{"formula": "monoclinic Mo3Y2Ge4", "sg": "P2_1/c", "xc": "r²SCAN", "D(E_F) [per eV per atom]": 0.35}
{"formula": "tetragonal Ni9EuGe4", "sg": "I4/mcm", "xc": "r²SCAN", "D(E_F) [per eV per atom]": 0.83}
{"formula": "Ba2Ag3Sn", "sg": "Fmmm", "xc": "r²SCAN", "D(E_F) [per eV per atom]": 0.48}
{"formula": "monoclinic MnNi2Se6", "sg": "C2/m", "xc": "r²SCAN+rVV10", "D(E_F) [per eV per atom]": 0.29}
{"formula": "rhombohedral Ir2Ni15Y2", "sg": "R-3m", "xc": "r²SCAN", "D(E_F) [per eV per atom]": 0.94}
{"formula": "CaIr6Al12", "sg": "R-3m", "xc": "r²SCAN", "D(E_F) [per eV per atom]": 0.32}
{"formula": "tetragonal IrCrCe2P2O2", "sg": "P-4m2", "xc": "r²SCAN", "D(E_F) [per eV per atom]": 0.69}
{"formula": "cubic SnPtTi6", "sg": "Pm-3", "xc": "r²SCAN", "D(E_F) [per eV per atom]": 1.00}